Relaxed structures from a DFT study of MoO2(acac)2 adsorbed on Mo(321) precovered with 5.4 Si per nm²

They can include metastable forms and reference structures, such as a clean host or a free molecule. Learned potentials proposed many of the starting structures, and made any amorphous part.

A slab (Mo99Si9), relaxed in rev-vdW-DF2 with the first 45 atoms held:
108
Lattice="13.6343 0 0 -5.9991 12.2436 0 0 0 25" pbc="T T F"
Mo 0 0 6
Mo 2.363 1.36 6
Mo 4.727 2.721 6
Mo 7.09 4.081 6
Mo 9.453 5.442 6
Mo -1.818 6.802 6
Mo 0.545 8.162 6
Mo 2.909 9.523 6
Mo 5.272 10.883 6
Mo 9.271 0.291 6.841
Mo 11.635 1.652 6.841
Mo 0.364 3.012 6.841
Mo 2.727 4.373 6.841
Mo 5.09 5.733 6.841
Mo 7.453 7.093 6.841
Mo -3.818 8.454 6.841
Mo -1.454 9.814 6.841
Mo 0.909 11.175 6.841
Mo 4.908 0.583 7.683
Mo 7.272 1.943 7.683
Mo 9.635 3.304 7.683
Mo -1.636 4.664 7.683
Mo 0.727 6.025 7.683
Mo 3.09 7.385 7.683
Mo 5.454 8.745 7.683
Mo 7.817 10.106 7.683
Mo -3.454 11.466 7.683
Mo 0.545 0.875 8.525
Mo 2.909 2.235 8.525
Mo 5.272 3.595 8.525
Mo 7.635 4.956 8.525
Mo 9.998 6.316 8.525
Mo -1.272 7.677 8.525
Mo 1.091 9.037 8.525
Mo 3.454 10.397 8.525
Mo 5.817 11.758 8.525
Mo 9.817 1.166 9.366
Mo 12.18 2.526 9.366
Mo 0.909 3.887 9.366
Mo 3.272 5.247 9.366
Mo 5.636 6.608 9.366
Mo 7.999 7.968 9.366
Mo -3.272 9.328 9.366
Mo -0.909 10.689 9.366
Mo 1.454 12.049 9.366
Mo 3.089 0.094 10.184
Mo 5.452 1.455 10.185
Mo 7.815 2.815 10.184
Mo 10.178 4.175 10.184
Mo -1.093 5.535 10.184
Mo 1.27 6.896 10.184
Mo 3.634 8.256 10.184
Mo 5.997 9.617 10.184
Mo -5.274 10.977 10.184
Mo 12.377 0.449 11.079
Mo 1.105 1.81 11.08
Mo 3.469 3.17 11.08
Mo 5.832 4.53 11.079
Mo 8.196 5.891 11.08
Mo -3.075 7.251 11.079
Mo -0.712 8.611 11.079
Mo 1.651 9.972 11.079
Mo 4.014 11.332 11.079
Mo 8.052 0.71 11.924
Mo 10.416 2.071 11.925
Mo -0.855 3.431 11.924
Mo 1.508 4.792 11.925
Mo 3.871 6.152 11.924
Mo 6.234 7.513 11.925
Mo 8.598 8.873 11.925
Mo -2.673 10.234 11.925
Mo -0.31 11.594 11.925
Mo 3.604 0.955 12.653
Mo 5.968 2.316 12.653
Mo 8.331 3.675 12.653
Mo 10.694 5.036 12.653
Mo -0.576 6.397 12.653
Mo 1.787 7.757 12.652
Mo 4.15 9.118 12.652
Mo 6.513 10.478 12.653
Mo -4.758 11.838 12.652
Mo 12.937 1.278 13.641
Mo 1.666 2.638 13.64
Mo 4.03 3.999 13.64
Mo 6.393 5.359 13.64
Mo 8.756 6.719 13.64
Mo -2.514 8.079 13.64
Mo -0.152 9.44 13.64
Mo 2.212 10.8 13.64
Mo 4.575 12.161 13.64
Mo 6.17 0.28 14.303
Mo 8.533 1.641 14.303
Mo 10.897 3.001 14.303
Mo -0.374 4.362 14.303
Mo 1.989 5.722 14.303
Mo 4.352 7.082 14.303
Mo 6.715 8.442 14.303
Mo -4.556 9.803 14.303
Mo -2.193 11.163 14.303
Si 1.7 0.388 15.015
Si 4.064 1.75 15.015
Si 6.427 3.11 15.015
Si 8.788 4.468 15.016
Si -2.481 5.83 15.015
Si -0.118 7.19 15.015
Si 2.245 8.551 15.015
Si 4.608 9.911 15.015
Si 6.973 11.273 15.015

A slab (Mo99Si9), relaxed in rev-vdW-DF2 with the first 45 atoms held:
108
Lattice="13.6343 0 0 -5.9991 12.2436 0 0 0 25" pbc="T T F"
Mo 0 0 6
Mo 2.363 1.36 6
Mo 4.727 2.721 6
Mo 7.09 4.081 6
Mo 9.453 5.442 6
Mo -1.818 6.802 6
Mo 0.545 8.162 6
Mo 2.909 9.523 6
Mo 5.272 10.883 6
Mo 9.271 0.291 6.841
Mo 11.635 1.652 6.841
Mo 0.364 3.012 6.841
Mo 2.727 4.373 6.841
Mo 5.09 5.733 6.841
Mo 7.453 7.093 6.841
Mo -3.818 8.454 6.841
Mo -1.454 9.814 6.841
Mo 0.909 11.175 6.841
Mo 4.908 0.583 7.683
Mo 7.272 1.943 7.683
Mo 9.635 3.304 7.683
Mo -1.636 4.664 7.683
Mo 0.727 6.025 7.683
Mo 3.09 7.385 7.683
Mo 5.454 8.745 7.683
Mo 7.817 10.106 7.683
Mo -3.454 11.466 7.683
Mo 0.545 0.875 8.525
Mo 2.909 2.235 8.525
Mo 5.272 3.595 8.525
Mo 7.635 4.956 8.525
Mo 9.998 6.316 8.525
Mo -1.272 7.677 8.525
Mo 1.091 9.037 8.525
Mo 3.454 10.397 8.525
Mo 5.817 11.758 8.525
Mo 9.817 1.166 9.366
Mo 12.18 2.526 9.366
Mo 0.909 3.887 9.366
Mo 3.272 5.247 9.366
Mo 5.636 6.608 9.366
Mo 7.999 7.968 9.366
Mo -3.272 9.328 9.366
Mo -0.909 10.689 9.366
Mo 1.454 12.049 9.366
Mo 3.082 0.088 10.178
Mo 5.447 1.453 10.171
Mo 7.819 2.822 10.177
Mo 10.185 4.181 10.179
Mo -1.092 5.542 10.205
Mo 1.272 6.9 10.209
Mo 3.641 8.272 10.225
Mo 5.987 9.618 10.207
Mo -5.277 10.97 10.185
Mo 12.383 0.436 11.068
Mo 1.105 1.789 11.065
Mo 3.471 3.158 11.061
Mo 5.83 4.531 11.067
Mo 8.193 5.894 11.075
Mo -3.069 7.248 11.089
Mo -0.704 8.6 11.092
Mo 1.652 9.956 11.066
Mo 4.016 11.322 11.084
Mo 8.036 0.739 11.885
Mo 10.413 2.053 11.929
Mo -0.863 3.429 11.92
Mo 1.487 4.763 11.88
Mo 3.862 6.145 11.935
Mo 6.22 7.511 11.946
Mo 8.593 8.87 11.927
Mo -2.674 10.226 11.918
Mo -0.325 11.604 11.898
Mo 3.609 0.939 12.637
Mo 5.976 2.313 12.632
Mo 8.336 3.686 12.636
Mo 10.691 5.031 12.649
Mo -0.549 6.402 12.727
Mo 1.811 7.776 12.706
Mo 6.503 10.473 12.67
Mo -4.76 11.825 12.656
Mo 4.162 9.143 12.807
Mo 2.184 10.91 13.527
Mo 12.934 1.291 13.619
Mo 1.673 2.596 13.614
Mo 4.053 3.936 13.601
Mo 6.41 5.317 13.628
Mo 8.738 6.725 13.644
Mo -2.516 8.071 13.637
Mo -0.161 9.448 13.621
Mo 4.57 12.194 13.582
Mo 6.16 0.3 14.297
Mo 8.523 1.659 14.293
Mo 10.885 2.996 14.308
Mo -0.394 4.316 14.296
Mo 1.985 5.56 14.296
Mo 4.327 7.005 14.311
Mo 6.708 8.386 14.284
Mo -4.551 9.793 14.295
Mo -2.197 11.167 14.299
Si 1.658 0.367 15.027
Si 4.034 1.717 15.014
Si 6.383 3.083 15.02
Si 8.806 4.481 14.999
Si -2.48 5.825 15.006
Si 0.279 7.344 15.007
Si 2.582 8.991 14.99
Si 7.039 11.327 14.972
Si 2.522 7.048 16.32

A slab (C10H14Mo100O6Si9), relaxed in rev-vdW-DF2 with the first 45 atoms held:
139
Lattice="13.6343 0 0 -5.9991 12.2436 0 0 0 27.5" pbc="T T F"
Mo 0 0 6
Mo 2.363 1.36 6
Mo 4.727 2.721 6
Mo 7.09 4.081 6
Mo 9.453 5.442 6
Mo -1.818 6.802 6
Mo 0.545 8.162 6
Mo 2.909 9.523 6
Mo 5.272 10.883 6
Mo 9.271 0.291 6.841
Mo 11.635 1.652 6.841
Mo 0.364 3.012 6.841
Mo 2.727 4.373 6.841
Mo 5.09 5.733 6.841
Mo 7.453 7.093 6.841
Mo -3.818 8.454 6.841
Mo -1.454 9.814 6.841
Mo 0.909 11.175 6.841
Mo 4.908 0.583 7.683
Mo 7.272 1.943 7.683
Mo 9.635 3.304 7.683
Mo -1.636 4.664 7.683
Mo 0.727 6.025 7.683
Mo 3.09 7.385 7.683
Mo 5.454 8.745 7.683
Mo 7.817 10.106 7.683
Mo -3.454 11.466 7.683
Mo 0.545 0.875 8.525
Mo 2.909 2.235 8.525
Mo 5.272 3.595 8.525
Mo 7.635 4.956 8.525
Mo 9.998 6.316 8.525
Mo -1.272 7.677 8.525
Mo 1.091 9.037 8.525
Mo 3.454 10.397 8.525
Mo 5.817 11.758 8.525
Mo 9.817 1.166 9.366
Mo 12.18 2.526 9.366
Mo 0.909 3.887 9.366
Mo 3.272 5.247 9.366
Mo 5.636 6.608 9.366
Mo 7.999 7.968 9.366
Mo -3.272 9.328 9.366
Mo -0.909 10.689 9.366
Mo 1.454 12.049 9.366
Mo 3.09 0.105 10.206
Mo 5.442 1.457 10.191
Mo 7.818 2.817 10.171
Mo 10.184 4.177 10.177
Mo -1.085 5.532 10.185
Mo 1.275 6.894 10.188
Mo 3.637 8.256 10.179
Mo 5.997 9.615 10.181
Mo -5.272 10.976 10.178
Mo 12.381 0.451 11.073
Mo 1.119 1.801 11.072
Mo 3.466 3.161 11.113
Mo 5.828 4.523 11.079
Mo 8.195 5.891 11.063
Mo -3.079 7.259 11.068
Mo -0.712 8.617 11.062
Mo 1.648 9.967 11.061
Mo 4.019 11.32 11.07
Mo 8.077 0.699 11.904
Mo 10.425 2.068 11.911
Mo -0.84 3.424 11.942
Mo 6.223 7.5 11.934
Mo 8.589 8.872 11.917
Mo -2.676 10.25 11.921
Mo -0.303 11.602 11.911
Mo 1.512 4.775 11.972
Mo 3.857 6.139 11.953
Mo 6.012 2.314 12.623
Mo 8.359 3.673 12.64
Mo 10.693 5.049 12.624
Mo -0.582 6.404 12.634
Mo 1.793 7.767 12.646
Mo 4.151 9.114 12.649
Mo 6.512 10.469 12.643
Mo -4.76 11.854 12.646
Mo 3.616 0.999 12.73
Mo 12.937 1.268 13.625
Mo 6.501 5.331 13.604
Mo 8.785 6.721 13.642
Mo -2.519 8.108 13.612
Mo -0.149 9.484 13.61
Mo 2.25 10.803 13.626
Mo 4.603 12.156 13.635
Mo 1.646 2.651 13.761
Mo 4.133 3.928 13.805
Mo 6.234 0.259 14.288
Mo 8.577 1.605 14.289
Mo 10.892 2.99 14.309
Mo 4.38 6.989 14.347
Mo 6.689 8.406 14.307
Mo -4.565 9.793 14.284
Mo -2.212 11.171 14.287
Mo -0.503 4.364 14.36
Mo 1.898 5.736 14.388
Si -0.157 7.278 14.949
Si 1.605 0.294 15.035
Si 6.504 3.045 15.001
Si 8.792 4.448 15.019
Si -2.522 5.872 14.994
Si 2.325 8.586 14.952
Si 4.634 9.893 15.01
Si 6.978 11.256 15.005
Si 4.329 1.702 15.066
O 3.706 5.277 15.344
O 1.166 3.888 15.401
Mo 2.849 3.843 16.56
O 3.769 1.891 16.772
H -1.219 11.58 16.935
O 2.001 5.584 17.235
H 1.124 7.994 17.562
O 4.457 4.226 17.734
C 4.843 0.007 17.82
H 5.828 0.498 17.754
C 3.755 1.017 17.799
H 6.883 5.465 17.833
C 2.579 6.479 17.984
O 1.751 3.118 18.101
C 4.798 5.363 18.248
C 3.918 6.448 18.388
C 1.671 7.586 18.428
C 6.219 5.449 18.715
H -1.208 11.641 18.73
C 2.762 1.072 18.751
C 1.757 2.06 18.829
H 4.29 7.321 18.923
H 2.221 8.391 18.93
H 0.915 7.177 19.117
H -0.297 1.685 19.249
H 6.481 4.554 19.299
H 6.406 6.351 19.311
H 2.77 0.294 19.514
C 0.625 1.935 19.802
H 0.45 2.898 20.302
H 0.806 1.151 20.547

A slab (C10H14Mo100O6Si9, net moment 0.5 μB), relaxed in rev-vdW-DF2 with the first 45 atoms held:
139
Lattice="13.6343 0 0 -5.9991 12.2436 0 0 0 27.5" pbc="T T F"
Mo 0 0 6
Mo 2.363 1.36 6
Mo 4.727 2.721 6
Mo 7.09 4.081 6
Mo 9.453 5.442 6
Mo -1.818 6.802 6
Mo 0.545 8.162 6
Mo 2.909 9.523 6
Mo 5.272 10.883 6
Mo 9.271 0.291 6.841
Mo 11.635 1.652 6.841
Mo 0.364 3.012 6.841
Mo 2.727 4.373 6.841
Mo 5.09 5.733 6.841
Mo 7.453 7.093 6.841
Mo -3.818 8.454 6.841
Mo -1.454 9.814 6.841
Mo 0.909 11.175 6.841
Mo 4.908 0.583 7.683
Mo 7.272 1.943 7.683
Mo 9.635 3.304 7.683
Mo -1.636 4.664 7.683
Mo 0.727 6.025 7.683
Mo 3.09 7.385 7.683
Mo 5.454 8.745 7.683
Mo 7.817 10.106 7.683
Mo -3.454 11.466 7.683
Mo 0.545 0.875 8.525
Mo 2.909 2.235 8.525
Mo 5.272 3.595 8.525
Mo 7.635 4.956 8.525
Mo 9.998 6.316 8.525
Mo -1.272 7.677 8.525
Mo 1.091 9.037 8.525
Mo 3.454 10.397 8.525
Mo 5.817 11.758 8.525
Mo 9.817 1.166 9.366
Mo 12.18 2.526 9.366
Mo 0.909 3.887 9.366
Mo 3.272 5.247 9.366
Mo 5.636 6.608 9.366
Mo 7.999 7.968 9.366
Mo -3.272 9.328 9.366
Mo -0.909 10.689 9.366
Mo 1.454 12.049 9.366
Mo 3.072 0.097 10.195
Mo 5.444 1.461 10.169
Mo 7.821 2.817 10.186
Mo 10.184 4.179 10.189
Mo -1.095 5.534 10.178
Mo 1.273 6.889 10.182
Mo 3.63 8.249 10.189
Mo 6.001 9.616 10.196
Mo -5.275 10.989 10.22
Mo 12.377 0.425 11.037
Mo 1.104 1.8 11.104
Mo 3.49 3.17 11.056
Mo 5.846 4.526 11.075
Mo 8.203 5.89 11.077
Mo -3.079 7.25 11.065
Mo -0.712 8.598 11.074
Mo 1.645 9.953 11.072
Mo 4.01 11.315 11.051
Mo 8.016 0.693 11.855
Mo 10.38 2.046 11.932
Mo -0.905 3.438 11.929
Mo 3.877 6.127 11.919
Mo 6.233 7.508 11.914
Mo 8.596 8.895 11.922
Mo -2.672 10.242 11.922
Mo -0.315 11.579 11.893
Mo 1.486 4.764 11.955
Mo 3.659 0.968 12.63
Mo -0.592 6.414 12.631
Mo 4.151 9.108 12.643
Mo 6.027 2.313 12.654
Mo 8.366 3.668 12.668
Mo 10.702 5.041 12.665
Mo 1.786 7.721 12.658
Mo 6.497 10.514 12.691
Mo -4.738 11.89 12.784
Mo 12.86 1.251 13.605
Mo 1.821 2.6 13.627
Mo 4.077 3.995 13.631
Mo 6.425 5.371 13.649
Mo 8.783 6.765 13.611
Mo -2.494 8.101 13.627
Mo -0.149 9.438 13.636
Mo 2.15 10.77 13.555
Mo 4.491 12.193 13.565
Mo 6.174 0.264 14.29
Mo 1.988 5.736 14.3
Mo 4.376 7.052 14.313
Mo 6.724 8.431 14.281
Mo -4.523 9.802 14.329
Mo -2.122 11.14 14.323
Mo -0.45 4.359 14.407
Mo 8.557 1.506 14.453
Mo 10.809 2.961 14.472
O 0.278 2.526 14.931
Si 4.044 1.675 15.036
Si 6.457 3.096 15.014
Si 8.795 4.577 14.99
Si -2.456 5.896 15
Si -0.131 7.159 14.999
Si 2.309 8.562 14.995
Si 4.643 9.765 15.022
Si 7.105 11.19 14.993
Si 1.912 0.199 15.294
C 9.706 0.055 15.982
H 2.742 11.813 16.216
Mo 12.829 1.575 16.365
O 10.827 2.203 16.418
C 4.744 11.225 16.382
O 6.135 11.707 16.351
C 9.659 1.427 16.482
O 0.982 0.71 16.58
O -0.378 3.456 17.09
H 7.858 1.287 17.678
C 8.822 1.815 17.678
H 8.63 2.898 17.685
C 4.487 10.711 17.796
H -0.941 5.988 17.867
H 3.489 10.25 17.852
H 0.776 5.599 18.002
H 5.239 9.952 18.057
O 12.372 1.065 18.32
C -0.54 3.934 18.286
C -0.212 5.387 18.438
H 4.552 11.535 18.521
H 9.366 1.557 18.607
C 12.372 1.812 19.368
C -0.968 3.181 19.384
H -0.231 5.703 19.487
H -1.031 3.695 20.341
H 11.007 0.681 20.573
C 12.023 1.099 20.646
H 12.709 0.25 20.786
H 12.076 1.76 21.518

A slab (C10H14Mo100O6Si9, net moment 1.8 μB), relaxed in rev-vdW-DF2 with the first 45 atoms held:
139
Lattice="13.6343 0 0 -5.9991 12.2436 0 0 0 27.5" pbc="T T F"
Mo 0 0 6
Mo 2.363 1.36 6
Mo 4.727 2.721 6
Mo 7.09 4.081 6
Mo 9.453 5.442 6
Mo -1.818 6.802 6
Mo 0.545 8.162 6
Mo 2.909 9.523 6
Mo 5.272 10.883 6
Mo 9.271 0.291 6.841
Mo 11.635 1.652 6.841
Mo 0.364 3.012 6.841
Mo 2.727 4.373 6.841
Mo 5.09 5.733 6.841
Mo 7.453 7.093 6.841
Mo -3.818 8.454 6.841
Mo -1.454 9.814 6.841
Mo 0.909 11.175 6.841
Mo 4.908 0.583 7.683
Mo 7.272 1.943 7.683
Mo 9.635 3.304 7.683
Mo -1.636 4.664 7.683
Mo 0.727 6.025 7.683
Mo 3.09 7.385 7.683
Mo 5.454 8.745 7.683
Mo 7.817 10.106 7.683
Mo -3.454 11.466 7.683
Mo 0.545 0.875 8.525
Mo 2.909 2.235 8.525
Mo 5.272 3.595 8.525
Mo 7.635 4.956 8.525
Mo 9.998 6.316 8.525
Mo -1.272 7.677 8.525
Mo 1.091 9.037 8.525
Mo 3.454 10.397 8.525
Mo 5.817 11.758 8.525
Mo 9.817 1.166 9.366
Mo 12.18 2.526 9.366
Mo 0.909 3.887 9.366
Mo 3.272 5.247 9.366
Mo 5.636 6.608 9.366
Mo 7.999 7.968 9.366
Mo -3.272 9.328 9.366
Mo -0.909 10.689 9.366
Mo 1.454 12.049 9.366
Mo 3.093 0.09 10.179
Mo 5.458 1.453 10.184
Mo 7.821 2.818 10.18
Mo 10.181 4.178 10.184
Mo -1.091 5.535 10.181
Mo 1.271 6.9 10.191
Mo 3.632 8.26 10.186
Mo 5.996 9.619 10.182
Mo -5.268 10.977 10.183
Mo 12.38 0.45 11.069
Mo 1.105 1.815 11.07
Mo 3.466 3.174 11.063
Mo 5.828 4.527 11.065
Mo 8.195 5.884 11.078
Mo -3.072 7.253 11.078
Mo -0.703 8.6 11.059
Mo 1.649 9.967 11.084
Mo 4.014 11.327 11.075
Mo 10.404 2.059 11.94
Mo -0.86 3.435 11.923
Mo 1.508 4.802 11.918
Mo 3.88 6.154 11.921
Mo 6.246 7.503 11.92
Mo 8.603 8.867 11.919
Mo -2.657 10.219 11.942
Mo -0.31 11.573 11.939
Mo 8.032 0.705 11.956
Mo 3.614 0.951 12.627
Mo 5.976 2.334 12.636
Mo 8.334 3.681 12.649
Mo 6.534 10.473 12.647
Mo -4.749 11.841 12.635
Mo 10.696 5.029 12.651
Mo -0.571 6.418 12.656
Mo 1.791 7.783 12.653
Mo 4.167 9.122 12.65
Mo 12.973 1.279 13.642
Mo 1.666 2.649 13.617
Mo 4.03 4.029 13.619
Mo 6.415 5.366 13.639
Mo 8.776 6.722 13.638
Mo -2.505 8.082 13.625
Mo 4.691 12.15 13.619
Mo -0.123 9.478 13.737
Mo 2.342 10.806 13.718
Mo 10.876 2.969 14.309
Mo -0.367 4.358 14.293
Mo 1.988 5.72 14.297
Mo 4.373 7.063 14.304
Mo 6.728 8.417 14.299
Mo -4.552 9.795 14.313
Mo 6.099 0.289 14.418
Mo 8.546 1.551 14.358
Mo -2.268 11.153 14.365
Si 4.016 1.798 14.939
Si 1.68 0.402 15.007
Si 6.511 3.135 14.954
Si 8.827 4.463 15.007
Si -2.449 5.835 15.003
Si -0.126 7.155 15.034
Si 2.316 8.518 14.986
Si 4.637 9.871 15.027
Si 6.983 11.255 15.022
O -0.517 10.72 15.408
O 1.852 12.041 15.398
Mo 0.547 11.592 17.002
O 1.409 9.728 17.25
O 5.764 1.188 17.448
H 4.416 3.509 17.513
H 2.81 7.405 17.57
C 4.809 1.534 18.244
C 2.185 9.346 18.222
O 7.945 0.02 18.31
O -0.846 10.893 18.286
H 1.276 7.428 18.446
C 2.285 7.866 18.427
C 4.658 3.01 18.466
H -3.337 9.937 18.619
H 5.617 3.428 18.81
C -1.877 11.473 18.819
C 3.94 0.613 18.851
H 10.471 0.761 18.941
C 2.94 10.222 19.009
C 2.858 11.619 18.96
H 3.874 3.235 19.2
H 2.822 7.617 19.35
H 3.09 1.005 19.409
C -2.879 10.536 19.424
C 9.845 0.24 19.685
H 3.658 9.781 19.7
H -3.671 11.07 19.962
H -2.375 9.832 20.102
H 9.319 1.013 20.263
H 4.498 11.9 20.346

A slab (C10H14Mo100O6Si9, net moment 0.9 μB), relaxed in rev-vdW-DF2 with the first 45 atoms held:
139
Lattice="13.6343 0 0 -5.9991 12.2436 0 0 0 27.5" pbc="T T F"
Mo 0 0 6
Mo 2.363 1.36 6
Mo 4.727 2.721 6
Mo 7.09 4.081 6
Mo 9.453 5.442 6
Mo -1.818 6.802 6
Mo 0.545 8.162 6
Mo 2.909 9.523 6
Mo 5.272 10.883 6
Mo 9.271 0.291 6.841
Mo 11.635 1.652 6.841
Mo 0.364 3.012 6.841
Mo 2.727 4.373 6.841
Mo 5.09 5.733 6.841
Mo 7.453 7.093 6.841
Mo -3.818 8.454 6.841
Mo -1.454 9.814 6.841
Mo 0.909 11.175 6.841
Mo 4.908 0.583 7.683
Mo 7.272 1.943 7.683
Mo 9.635 3.304 7.683
Mo -1.636 4.664 7.683
Mo 0.727 6.025 7.683
Mo 3.09 7.385 7.683
Mo 5.454 8.745 7.683
Mo 7.817 10.106 7.683
Mo -3.454 11.466 7.683
Mo 0.545 0.875 8.525
Mo 2.909 2.235 8.525
Mo 5.272 3.595 8.525
Mo 7.635 4.956 8.525
Mo 9.998 6.316 8.525
Mo -1.272 7.677 8.525
Mo 1.091 9.037 8.525
Mo 3.454 10.397 8.525
Mo 5.817 11.758 8.525
Mo 9.817 1.166 9.366
Mo 12.18 2.526 9.366
Mo 0.909 3.887 9.366
Mo 3.272 5.247 9.366
Mo 5.636 6.608 9.366
Mo 7.999 7.968 9.366
Mo -3.272 9.328 9.366
Mo -0.909 10.689 9.366
Mo 1.454 12.049 9.366
Mo 3.09 0.105 10.206
Mo 5.443 1.456 10.191
Mo 7.818 2.817 10.171
Mo 10.184 4.177 10.177
Mo -1.085 5.532 10.185
Mo 1.275 6.894 10.188
Mo 3.637 8.256 10.178
Mo 5.997 9.615 10.181
Mo -5.272 10.976 10.177
Mo 12.38 0.451 11.073
Mo 1.12 1.801 11.072
Mo 3.468 3.162 11.112
Mo 5.828 4.522 11.079
Mo 8.195 5.891 11.063
Mo -3.08 7.26 11.068
Mo -0.713 8.617 11.062
Mo 1.647 9.966 11.062
Mo 4.018 11.32 11.07
Mo 8.077 0.698 11.905
Mo 10.424 2.068 11.911
Mo -0.84 3.423 11.941
Mo 6.223 7.499 11.934
Mo 8.589 8.872 11.917
Mo -2.677 10.25 11.921
Mo -0.303 11.601 11.911
Mo 1.512 4.776 11.972
Mo 3.857 6.139 11.954
Mo 6.013 2.312 12.624
Mo 8.358 3.672 12.64
Mo 10.693 5.048 12.625
Mo -0.585 6.403 12.634
Mo 1.792 7.768 12.644
Mo 4.151 9.113 12.649
Mo 6.511 10.468 12.643
Mo -4.761 11.854 12.645
Mo 3.616 0.999 12.729
Mo 12.938 1.27 13.625
Mo 6.5 5.33 13.606
Mo 8.783 6.72 13.641
Mo -2.521 8.106 13.613
Mo -0.152 9.484 13.611
Mo 2.248 10.802 13.627
Mo 4.602 12.156 13.635
Mo 1.647 2.653 13.757
Mo 4.135 3.923 13.802
Mo 6.231 0.26 14.289
Mo 8.576 1.606 14.29
Mo 10.895 2.99 14.308
Mo 4.376 6.981 14.347
Mo 6.687 8.405 14.308
Mo -4.567 9.792 14.284
Mo -2.212 11.171 14.287
Mo -0.497 4.363 14.36
Mo 1.897 5.743 14.384
Si 1.603 0.293 15.032
Si 6.501 3.045 15.002
Si 8.793 4.447 15.019
Si -2.519 5.87 14.994
Si -0.158 7.277 14.95
Si 2.322 8.583 14.953
Si 4.632 9.892 15.01
Si 6.975 11.256 15.005
Si 4.321 1.698 15.074
O 3.696 5.264 15.344
O 1.188 3.897 15.393
Mo 2.86 3.834 16.593
O 3.771 1.88 16.789
H -1.24 11.563 16.917
O 2.002 5.577 17.258
H 1.13 7.992 17.578
H 5.783 0.446 17.81
C 3.713 0.981 17.794
O 4.465 4.22 17.772
C -1.206 12.205 17.824
H 6.884 5.467 17.868
C 2.577 6.472 18.007
O 1.727 3.101 18.105
C 4.798 5.361 18.28
C 3.915 6.444 18.415
C 1.667 7.579 18.448
C 2.691 1.02 18.714
C 6.219 5.455 18.749
H -1.295 11.568 18.713
C 1.694 2.017 18.792
H 4.283 7.318 18.95
H 2.212 8.38 18.961
H -0.373 1.629 19.121
H 0.902 7.167 19.125
H 6.483 4.565 19.34
H 6.402 6.362 19.338
H 2.664 0.218 19.452
C 0.525 1.867 19.716
H 0.328 2.817 20.232
H 0.677 1.065 20.449

A slab (C10H14Mo100O6Si9), relaxed in rev-vdW-DF2 with the first 45 atoms held:
139
Lattice="13.6343 0 0 -5.9991 12.2436 0 0 0 27.5" pbc="T T F"
Mo 0 0 6
Mo 2.363 1.36 6
Mo 4.727 2.721 6
Mo 7.09 4.081 6
Mo 9.453 5.442 6
Mo -1.818 6.802 6
Mo 0.545 8.162 6
Mo 2.909 9.523 6
Mo 5.272 10.883 6
Mo 9.271 0.291 6.841
Mo 11.635 1.652 6.841
Mo 0.364 3.012 6.841
Mo 2.727 4.373 6.841
Mo 5.09 5.733 6.841
Mo 7.453 7.093 6.841
Mo -3.818 8.454 6.841
Mo -1.454 9.814 6.841
Mo 0.909 11.175 6.841
Mo 4.908 0.583 7.683
Mo 7.272 1.943 7.683
Mo 9.635 3.304 7.683
Mo -1.636 4.664 7.683
Mo 0.727 6.025 7.683
Mo 3.09 7.385 7.683
Mo 5.454 8.745 7.683
Mo 7.817 10.106 7.683
Mo -3.454 11.466 7.683
Mo 0.545 0.875 8.525
Mo 2.909 2.235 8.525
Mo 5.272 3.595 8.525
Mo 7.635 4.956 8.525
Mo 9.998 6.316 8.525
Mo -1.272 7.677 8.525
Mo 1.091 9.037 8.525
Mo 3.454 10.397 8.525
Mo 5.817 11.758 8.525
Mo 9.817 1.166 9.366
Mo 12.18 2.526 9.366
Mo 0.909 3.887 9.366
Mo 3.272 5.247 9.366
Mo 5.636 6.608 9.366
Mo 7.999 7.968 9.366
Mo -3.272 9.328 9.366
Mo -0.909 10.689 9.366
Mo 1.454 12.049 9.366
Mo 3.09 0.093 10.182
Mo 5.457 1.454 10.182
Mo 7.821 2.81 10.187
Mo 10.181 4.176 10.184
Mo -1.09 5.542 10.175
Mo 1.271 6.895 10.181
Mo 3.636 8.256 10.181
Mo 6.001 9.622 10.19
Mo -5.275 10.978 10.194
Mo 12.376 0.446 11.094
Mo 1.109 1.798 11.069
Mo 3.47 3.166 11.068
Mo 5.825 4.535 11.068
Mo 8.187 5.898 11.062
Mo -3.081 7.25 11.067
Mo -0.711 8.603 11.073
Mo 1.656 9.975 11.071
Mo 4.025 11.328 11.067
Mo 1.491 4.782 11.931
Mo 3.863 6.15 11.916
Mo 6.228 7.523 11.914
Mo 8.602 8.878 11.925
Mo -2.655 10.222 11.921
Mo -0.299 11.588 11.916
Mo 8.075 0.702 11.951
Mo 10.416 2.061 11.956
Mo -0.867 3.424 11.95
Mo 5.97 2.32 12.636
Mo 8.315 3.683 12.636
Mo 10.69 5.068 12.632
Mo 1.782 7.748 12.642
Mo 4.154 9.133 12.643
Mo 3.624 0.941 12.651
Mo -0.577 6.392 12.652
Mo 6.522 10.505 12.676
Mo -4.738 11.833 12.661
Mo 1.762 2.626 13.61
Mo 4.051 3.996 13.635
Mo 6.392 5.383 13.619
Mo 8.752 6.769 13.619
Mo -2.482 8.079 13.642
Mo -0.121 9.431 13.636
Mo 2.235 10.798 13.632
Mo -0.6 1.247 13.71
Mo 4.622 12.187 13.787
Mo 6.185 0.271 14.31
Mo 10.788 3.045 14.345
Mo -0.376 4.244 14.345
Mo 1.955 5.683 14.303
Mo 4.34 7.065 14.28
Mo 6.699 8.462 14.311
Mo -4.53 9.797 14.301
Mo -2.143 11.112 14.301
Mo 8.436 1.635 14.371
Si 1.842 0.383 14.975
Si 4.091 1.734 15.014
Si 6.411 3.144 14.999
Si 8.752 4.559 14.968
Si -2.445 5.84 14.976
Si -0.1 7.17 15.013
Si 2.261 8.533 14.995
Si 4.56 9.819 15.03
Si 6.986 11.14 15.117
O -1.155 2.476 15.312
O 10.236 1.289 15.367
Mo 11.983 0.758 16.444
H 1.758 10.891 17.038
O 0.166 1.565 17.083
O 4.35 11.742 17.073
H 2.57 2.545 17.562
C 3.349 12.093 17.8
O 11.265 2.101 17.904
C 2.305 11.029 17.988
O 6.537 11.729 18.04
H 1.335 3.672 18.133
C 0.76 1.619 18.223
H 2.787 10.068 18.217
C 1.799 2.694 18.337
H 9.712 4.244 18.347
C 9.155 1.109 18.388
C 10.093 2.152 18.422
H 1.587 11.288 18.776
H 8.214 1.267 18.913
C 9.759 3.448 19.108
C 7.267 11.892 19.079
C 0.51 0.721 19.262
H 2.271 2.705 19.326
H 8.802 3.406 19.64
H 7.467 9.846 19.659
H 10.565 3.716 19.807
C 7.144 10.799 20.105
H 1.081 0.797 20.185
H 6.088 10.681 20.391
H 7.748 11.003 20.997
